| Crystal | Symmetry | Case | Theory | Remark | Result |
|---|---|---|---|---|---|
| hexagonal Zr3Co3Ge2Si | P-6 | - | GGA-PBEsol | - | cell volume per atom 14.8 Å^3/atom |
| cubic Li3Bi | Fm-3m | -1.2% biaxial strain in the (001) plane | CHGNet 0.3.0 (machine-learned potential) | without LO-TO splitting | highest optical phonon frequency at Γ 267 cm⁻¹ |
| orthorhombic Pb4SSeTe2 | Pmm2 | -0.8% (010) biaxial strain | GGA-PBE | doubtful | electron effective mass m* 0.15 m_e |
| trigonal Al3N2P | P3m1 | - | GGA-PBE | - | D(E) averaged from about 0.4 eV below to about 0.4 eV above E_F 0.073 states/eV per atom |
| rhombohedral MgGePBi | R3m | same cell size and shape as MgGePSb | GGA-PBE | - | average distance from each atom to its closest neighbor 2.543 Å; mean Bi-site bond distance (CN = 4) 2.810 Å |
| SnSi2Ge3 | P3m1 | -2.4% biaxial strain in the (11-20) plane | PET-OMat-S (machine-learned potential) | - | cell volume per atom 23.6 Å^3/atom |
| Mg2CdZnO4 | P4mm | - | r²SCAN | doubtful: it includes the strain energy of another functional's geometry | ΔE_f -2.08 eV/atom |
| trigonal MgZn2S3 | P3m1 | - | PBEsol+D3 | doubtful: it includes the strain energy of another functional's geometry | ΔE_f -1.07 eV/atom |
| rhombohedral Hf2V3N5 | R-3m | +1.6% (0001) biaxial strain, out-of-plane dimension fixed | SevenNet-l3i5 (machine-learned potential) | - | E_strained − E_unstrained 9.734 meV per atom; average in-plane stress (tensile positive) 9.523 GPa |
| orthorhombic Ge2NI | Pmn2_1 | - | DFT-LDA | - | electron effective mass m* 0.54 m_e |
| orthorhombic Ni6GeSi5 | Pmm2 | -3.6% (001) biaxial strain, out-of-plane dimension fixed | GGA-PBEsol | - | average distance from each atom to its closest neighbor 2.316 Å; d_min(Si–first shell) 2.307 Å; longest Si–neighbour distance in the first coordination sphere 2.635 Å |
| tetragonal Hf2SeSF4 | P4/mmm | sheared by +3.6% between the [001] and [110] axes | GGA-PBE | - | average distance from each atom to its closest neighbor 2.178 Å; d_min(S–first shell) 2.418 Å; longest S–neighbour distance in the first coordination sphere 2.424 Å |
| monoclinic ordered AlAs0.875Sb0.125 | Pm | [010] axis strained uniaxially by +2.4% | GFN1-xTB (tight binding) | - | E_strained − E_unstrained 2.509 meV per atom; uniaxial normal stress (compression negative) 1.393 GPa |
| hexagonal Laves phase HfFe2 | - | [0001] axis strained uniaxially by +1.5% | PET-OMat-S (machine-learned potential) | - | E_strained − E_unstrained 1.728 meV per atom; uniaxial normal stress (compression negative) 2.703 GPa |
| monoclinic WMoS2Se2 | Pm | - | PBE+D3(BJ) | doubtful | electron effective mass m* 0.55 m_e |
| A15 Nb3Pb | Pm-3n | - | GGA-PBE | doubtful: the average over energy may be far from the value at the Fermi level itself, and can even change the other way | D(E) averaged from about 0.2 eV below to about 0.2 eV above E_F 1.392 states/eV per atom |